Simulation summary

saddle point of the gas-phase InCl3 + CH3C(O)OH → In(CH3C(O)O)Cl2 + HCl protolysis step, via the spin-singlet route by ωB97X-D3(BJ) => d(In–Cl) of the breaking bond 2.68 Å, order of the breaking indium-chlorine bond from Mayer analysis 0.38, d(H–O) of the breaking bond 1.75 Å, order of the breaking hydrogen-oxygen bond from Mayer analysis 0.05, incipient In–O bond distance 2.09 Å, In–O Mayer bond order (forming bond) 0.83